First-principles data

| Compound | Space group | Case | Functional | Remark | Result |
|---|---|---|---|---|---|
| ScIrBi(1 1 0) surface | #216 | thickness t = 11.3 Å | vdW-DF-cx | - | electronic DOS in a window of about ±0.2 eV centered on the Fermi energy 0.784 states/eV per atom |
| Ba2HgO2Br2(0 1 0) surface | #12 | thickness t = 8.5 Å | mBEEF | - | electron affinity (EA) 1.97 eV |
| NbMo3C2N2 | #187 | neutral niobium on the molybdenum site (next to 3 C and 3 N), 32-atom supercell | optPBE-vdW | - | electronic DOS in a window of about ±0.4 eV centered on the Fermi energy 0.279 states/eV per atom |
| TiMnSb(0 0 1) surface | #129 | thickness t = 6.0 Å | r2SCAN+rVV10 | - | electron work function 3.67 eV |
| ThSi2(10-11) surface | #191 | thickness t = 10.7 Å | HSE | doubtful | electronic DOS in a window of about ±0.2 eV centered on the Fermi energy 0.504 states/eV per atom |
| GaAl4N5(1 0 0) surface | #82 | thickness t = 13.9 Å | rSCAN | - | ionization potential 5.97 eV |
| wolframite-type ScTaO4 | - | hafnium atom occupying a scandium lattice site, 1/4 substitution | MS1 | - | M_tot per cell 0.997 Bohr magnetons; maximum local spin moment 0.200 Bohr magnetons |
| Mg2PdSn2 | #141 | - | N12 | - | calculated VBM–CBM gap 0.00 eV |
| Y3Mg2Ga | C2/m | - | BLYP | - | electronic DOS in a window of about ±0.4 eV centered on the Fermi energy 0.884 states/eV per atom |
| Ag5Se | P-62m | (10-10) surface, 17.5 Å film | r²SCAN | - | surface energy γ 0.56 J/m^2 |
| perovskite ZnGeO3 | #62 | titanium atom occupying a germanium lattice site, 1/8 substitution | HSE | - | lattice parameter along the a axis 5.091 Å; unit cell dimension b 7.324 Å; c lattice constant 5.002 Å; ⟨d⟩ from the doped site to its 6 NNs 1.945 Å; volumetric strain based on volume per atom 0.864 % |
| MgLaCu2Al | #119 | - | r2SCAN+SOC | - | electronic DOS in a window of about ±0.2 eV centered on the Fermi energy 0.763 states/eV per atom |
| Y6PtIn2 | #189 | - | GGA-PBEsol | - | electronic DOS in a window of about ±0.4 eV centered on the Fermi energy 1.346 states/eV per atom |
| TeSe2 | #12 | isolated sheet, 4-layer | r2SCAN+D3(BJ) | - | average nearest-neighbor distance 2.533 Å; distance between the outermost atomic planes 14.17 Å; mean layer spacing 4.131 Å |
| Ga7HgP4As4 | #1 | middle dopant pair | MS1 | doubtful: it includes the strain energy of another functional's geometry | energy of the pair relative to the two isolated defects -0.216 eV |
| Ta3C2 | #167 | - | MS-B86bl | - | electronic DOS in a window of about ±0.2 eV centered on the Fermi energy 0.467 states/eV per atom |
| In3Al6B2C | #12 | - | HSE | - | calculated VBM–CBM gap 0.00 eV |
| Ca2AlGaAs2O2 | #8 | - | GGA-PBEsol | - | electron band mass 0.29 m_e |
| SrLaCo(1 0 0) surface | #63 | thickness t = 7.8 Å | GGA-PBEsol | - | magnetic moment 0.08 μB/atom |
| LuHCl | R-3m | - | r2SCAN+rVV10+SOC | - | electronic DOS in a window of about ±0.2 eV centered on the Fermi energy 0.136 states/eV per atom |
| Na5HCl4 | I4/mmm | (100) surface, 3.9 Å film | HISS | - | electron affinity (EA) 1.45 eV |
| Hg2NbF6 | P-31m | neutral F vacancy, 27-atom cell, from the pure elements | GGA-PBEsol | - | E_form 2.41 eV |
| Mg3Au2In | P4/mmm | (101) surface, 9.4 Å film | HSE | doubtful | electronic DOS in a window of about ±0.2 eV centered on the Fermi energy 0.295 states/eV per atom |
| Ti2PtSi2 | P4/mbm | (100) surface, 12.4 Å film | MGGAC | - | electronic DOS in a window of about ±0.2 eV centered on the Fermi energy 0.661 states/eV per atom |